DFT results

rhombohedral titanium molybdenum germanide (Ti$_{6}$MoGe) (R-3m, #166)
functional: r²SCAN
ΔH$_{f}$: -0.14 eV per atom

tetragonal Y-Ru-In compound Y$_{2}$RuIn (P4/mmm, #123)
functional: PBE
ΔH$_{f}$: -0.46 eV per atom

V2O3(SO4)2 (P21/c)
functional: r²SCAN
ΔH$_{f}$: -1.86 eV per atom

tetragonal neodymium iridium silicide (NdIrSi$_{3}$) (I4mm, #107)
functional: r²SCAN
ΔH$_{f}$: -0.86 eV per atom

CsBF4 (I4/mcm)
functional: r²SCAN
ΔH$_{f}$: -3.23 eV per atom
expt.: CsBF4 (Pnma): formation enthalpy = -1887.8 kJ/mol (298 K)

orthorhombic Hg-Zn compound HgZn$_{3}$ (Pnma, #62)
functional: r²SCAN
ΔH$_{f}$: 0.08 eV per atom

RbPd2Bi2 (I4/mmm)
functional: r²SCAN+rVV10
ΔH$_{f}$: -0.32 eV per atom

HfTiH3 (R3m)
functional: r²SCAN
ΔH$_{f}$: -0.47 eV per atom

rhombohedral cesium thallium fluoride (CsTlF$_{2}$) (R-3m, #166)
functional: r²SCAN
ΔH$_{f}$: -2.33 eV per atom

pilsenite (Bi$_{4}$Te$_{3}$)
functional: rev-vdW-DF2
ΔH$_{f}$: -0.14 eV per atom

tetragonal yttrium nickel phosphide (YNi$_{4}$P$_{2}$) (P4$_{2}$/mnm, #136)
functional: r²SCAN
ΔH$_{f}$: -0.86 eV per atom

orthorhombic radium strontium lead fluoride (RaSrPbF$_{6}$) (Imm2, #44)
functional: HSE06
ΔH$_{f}$: -3.45 eV per atom

Co2NiBe5 (P4/mmm)
functional: PBEsol
ΔH$_{f}$: -0.33 eV per atom

monoclinic manganese copper silicide (Mn$_{7}$CuSi$_{13}$) (Cc, #9)
functional: r²SCAN
ΔH$_{f}$: -0.17 eV per atom

Li5Zn2Si2 (P-3m1)
functional: r²SCAN+rVV10
ΔH$_{f}$: -0.29 eV per atom

monoclinic AuBrCl$_{2}$ (C2/m, #12)
functional: rev-vdW-DF2
ΔH$_{f}$: -0.27 eV per atom

hexagonal Ba$_{2}$NI (P6$_{3}$/mmc, #194)
functional: r²SCAN+rVV10
ΔH$_{f}$: -1.32 eV per atom

AcB6 (Im-3m)
functional: r²SCAN
ΔH$_{f}$: -0.03 eV per atom

tetragonal Li-Ba-Sc-Pb compound LiBa$_{2}$ScPb$_{2}$ (P-4m2, #115)
functional: r²SCAN
ΔH$_{f}$: -0.69 eV per atom

sodalite-type Cd$_{4}$Al$_{6}$O$_{12}$S
functional: r²SCAN
ΔH$_{f}$: -2.56 eV per atom

trigonal In$_{2}$TaIF$_{6}$ (P-3, #147)
functional: r²SCAN+rVV10
ΔH$_{f}$: -2.58 eV per atom

LiBaIrH6 (No. 216)
functional: r²SCAN
ΔH$_{f}$: -0.58 eV per atom

C15 SrIr$_{2}$
functional: r²SCAN
ΔH$_{f}$: -0.33 eV per atom

Sr2C7P (P-1)
functional: r²SCAN
ΔH$_{f}$: -0.39 eV per atom